| Crystal | Space group | Theory | E_form [eV atom⁻¹] | experimental value |
|---|---|---|---|---|
| Ti3VGa2N2 | P3m1, No. 156 | PBEsol | -1.23 | - |
| β-PbO | - | rVV10 | -1.23 | formation enthalpy -218 kJ/mol (298 K, yellow form) |